DFT results

Calculations on a C atom (in C10H26HfN3; bonded to 2 H, N and C; one of 5 alike) of the adsorbed product of the step O-Hf(NEt2)3* → O-Hf(NHEt)(NEt2)2* + CH2=CH2 (earlier: Hf(NEt2)4 binds at O-H and loses NEt2 as HNEt2) on SiO2(101) (α-cristobalite, single SiOH: 4.9 nm⁻²) (adsorption density 0.61 nm⁻²) with PBEsol ΔSCF on r2SCAN+rVV10 geometries (remark: not checked against measurements; the product may have lower forms) yield a core-level C 1s binding-energy shift (relative to C bonded to 2 H, N and C in gaseous Hf(NEt2)4, a mean over 8 such atoms) of 0.07 eV.